Formula & Space group & Theory & Result \\
\hline
zirconium manganese germanide ZrMnGe & No. 62 & r²SCAN & largest atomic moment 3.46 μB; magnetisation 0.00 T; size of the spin polarisation at Fermi level 0.00 %; lead of parallel spins over the best other order -47 meV per magnetic atom \\
Na2Zr2Sb2O & I4/mmm & r²SCAN & largest atomic moment 0.19 μB; magnetisation 0.00 T; size of the spin polarisation at Fermi level 0.00 %; lead of parallel spins over the best other order -9 meV per magnetic atom \\
LiCrTc2O6 & R3 & r²SCAN+U & bulk modulus 177 GPa \\
intermetallic V3Fe5Zn2 & No. 139 & r²SCAN & formation energy 0.12 eV/atom \\